crystal & space group & case & method & remark & result \\
\hline
CdTlGaSe2Te2 & C2 & - & PBEsol & - & transverse speed of sound in a polycrystal 1.521 km/s; elastic Debye temperature 161.2 K \\
CdYSn2 & P4/mmm & - & r2SCAN & - & formation energy -0.46 eV/atom \\
zinc molybdenum nitride (ZnMoN2) & P63/mmc & (10-10)-plane biaxial strain: -0.75% & HSE06 & - & lowest optical phonon at the zone centre (negative if imaginary) 80.29 cm⁻¹ \\
Si5C4Ge & I-4m2 & - & r²SCAN+rVV10 & doubtful: it includes the strain energy of another functional's geometry & formation energy -0.05 eV/atom \\
molybdenum tin oxide (Mo6Sn2O) & Fm-3m & - & PBEsol+U & - & volume 15.6 Å³/atom \\
ScIn2Al & I-4m2 & - & AM05 & - & density of states within about 0.2 eV of the Fermi level 0.563 states/eV per atom; mean Fermi velocity 6.443 10⁵ m/s \\
B5P2AsSb2 & C2 & - & GLLB-SC & - & hole mass (harmonic mean over directions) 0.273 m_e \\
Ag3TaSSe3 & R3m & - & PBEsol & - & formation energy -0.41 eV/atom \\
NbW3CN3 & P-6m2 & - & PBEsol & - & elastic constant C33 871.1 GPa; elastic constant C44 200.2 GPa; Poisson's ratio (Hill average) 0.245; longitudinal speed of sound in a polycrystal 7.100 km/s; transverse speed of sound in a polycrystal 4.128 km/s; elastic Debye temperature 628.0 K \\
Ti2W2Co2CuPt & Fmmm & - & PBEsol & - & bulk modulus 239 GPa \\
YScO4 & Cm & at 9 GPa & r2SCAN & without LO-TO splitting & highest zone-center phonon frequency 956 cm-1 \\
aluminum gallium nitride (Al4GaN5) & Immm & ε_biax = -3.6% in the (001) plane, all other strains zero & HSE06 & - & theoretical band gap 4.84 eV \\